Calculated properties

Compound; Space group; Case; Method; Result; experiment
beta-V2N; P-31m; -; DFT-PBEsol; "unit cell dimension a 4.849 Å; c 4.492 Å"; a = 4.917, c = 4.568 Å (β)
Mg3ZnO4; P4/mmm; -; DFT-PBEsol; "unit cell dimension a 2.991 Å; c 8.449 Å; theoretical density 4.443 g/cm³; nearest-neighbor distance averaged over all atoms 2.103 Å; minimum nearest-neighbour distance 2.095 Å"; -
HfW5N6; P-31m; -; DFT-PBE; "unit cell dimension a 4.990 Å; c 5.820 Å"; -
LaFeSi; P4/nmm; substitutional chromium impurity at the iron site (Cr_Fe), 1 in 8; DFT-PBE; "unit cell dimension a 4.103 Å; c 7.237 Å; ⟨dNN⟩ (dopant site, 4-fold coordination) 2.434 Å; change in average atomic volume 0.827 %"; -
L21 TiRu2Al; -; substitutional vanadium impurity at the titanium site, 1 in 8; DFT-PBEsol; "unit cell dimension a 6.016 Å; ⟨dNN⟩ (dopant site, 8-fold coordination) 2.573 Å; change in average atomic volume -0.506 %"; -
HfVNiSi2; I-4m2; -; DFT-PBEsol; "unit cell dimension a 3.737 Å; c 10.21 Å; theoretical density 8.016 g/cm³; nearest-neighbor distance averaged over all atoms 2.430 Å; minimum nearest-neighbour distance 2.297 Å"; -
Mg2ZnO3; P-6m2; Al substituting for Zn, 1 in 6; DFT (r2SCAN); "unit cell dimension a 3.478 Å; c 12.71 Å; ⟨dNN⟩ (dopant site, 5-fold coordination) 1.884 Å; change in average atomic volume 0.095 %"; -
lead metagermanate; R3c; -; DFT-PBE; "unit cell dimension a 5.509 Å; c 13.48 Å"; -
SnSiO4; Cmmm; Al substituting for Si, under +1.5% of biaxial strain in the (001) plane ({001} on the underlying tetragonal axes), 1 in 4; DFT-PBEsol; "unit cell dimension a 6.370 Å; cell parameter along the b axis 6.533 Å; c 2.965 Å; ⟨dNN⟩ (dopant site, 6-fold coordination) 1.939 Å; change in average atomic volume 1.269 %"; -
BaReO3; P6_3/mmc; -; DFT-PBEsol; "unit cell dimension a 5.670 Å; c 5.294 Å; theoretical density 8.370 g/cm³; nearest-neighbor distance averaged over all atoms 2.172 Å; average bond length from Re to its 6 closest atoms 2.006 Å"; -
CaH2O2; -; freestanding sheet; DFT-PBE; "unit cell dimension a 3.630 Å; z_max − z_min of the atomic positions 4.217 Å"; -
Hf5Al2C3; R-3m; substitutional sulfur impurity at the carbon site (S_C) (site 2 of 2), 1 in 9; DFT-PBE; "unit cell dimension a 3.312 Å; c 50.98 Å; ⟨dNN⟩ (dopant site, 6-fold coordination) 2.434 Å; change in average atomic volume 1.459 %"; -
Au2Ag; P-3m1; -; DFT (r2SCAN); "unit cell dimension a 2.893 Å; c 7.224 Å; theoretical density 15.92 g/cm³; nearest-neighbor distance averaged over all atoms 2.893 Å; minimum nearest-neighbour distance 2.893 Å"; -
ScCdAlO4; R3m; -; DFT-PBEsol; "unit cell dimension a 3.280 Å; c 26.49 Å"; -
thorium digermanide; Cmmm; -; DFT (r2SCAN); "unit cell dimension a 4.012 Å; cell parameter along the b axis 16.93 Å; c 4.152 Å"; -
SbTe2I; Pmma; -; DFT-PBEsol; "unit cell dimension a 11.56 Å; cell parameter along the b axis 4.256 Å; c 5.663 Å; theoretical density 6.005 g/cm³; nearest-neighbor distance averaged over all atoms 2.888 Å; minimum nearest-neighbour distance 2.746 Å"; -